DFT results

Formula & System & Theory & Remark & Result \\
\hline
Si-centred dangling bond with O₂Si back-bonds near the interface of SiO$_{2}$ on Si(001), model #2 & 0.9 Å into the amorphous SiO2 from interface 1, total charge 0, reaction: Si• + HF → Si-F + H & HISS & one path at one site in one model; the released atom ends up bonded, not free; an end point may not be fully relaxed; the path dips below its start; not checked against measurements & energy of the reaction-path starting point relative to the neutral dangling bond and HF at infinite separation -0.18 eV \\
near-interfacial Si DB (back bonds to 2 O and 1 Si) in the SiO$_{2}$/Si$_{0.75}$Ge$_{0.25}$(110) structure with Si$_{0.75}$Ge$_{0.25}$ constrained in-plane to the Si lattice & 1.4 Å into the amorphous SiO2 from interface 1, total charge 0, reaction: Si• + HF → Si-F + H & r2SCAN+rVV10 & one path at one site in one model; not checked against measurements & energy of the reaction-path starting point relative to the neutral dangling bond and HF at infinite separation 0.05 eV; energy of the transition state with respect to the neutral dangling bond plus free HF 0.83 eV; energy of the reaction-path end point relative to the neutral dangling bond and HF at infinite separation -0.90 eV; ΔE$_{rxn}$ (separated reactants → separated products) -0.76 eV \\
dangling bond on a silicon atom with two nitrogen and one oxygen nearest neighbors, in the vicinity of the Si$_{4}$O$_{5}$N$_{2}$/Si(001) interface & 1.9 Å into the amorphous Si4O5N2 from interface 1, total charge 0, reaction: Si• + HF → Si-F + H & LC-ωPBE & one path at one site in one model; the bonds that change differ from those named; the released atom ends up bonded, not free; may include a change elsewhere in the stack; not checked against measurements & energy of the reaction-path starting point relative to the neutral dangling bond and HF at infinite separation -0.24 eV; energy of the transition state with respect to the neutral dangling bond plus free HF 0.81 eV; ΔE$_{rxn}$ (separated reactants → separated products) -0.87 eV \\
As DB (AsGaIn back-bonded) near Al$_{2}$O$_{3}$/In$_{0.5}$Ga$_{0.5}$As(001) with As termination & 1.4 Å into the In0.5Ga0.5As from interface 2, the lower As-terminated (001) face of In0.5Ga0.5As against Al2O3, total charge 0, reaction: among the atoms of As• + HF, a step that breaks As-H and forms As-H & HISS & one path at one site in one model; the dangling bond's spin starts on another atom; not checked against measurements & energy of the reaction-path starting point relative to the neutral dangling bond and HF at infinite separation -1.54 eV; ΔE$_{rxn}$ (separated reactants → separated products) 1.98 eV \\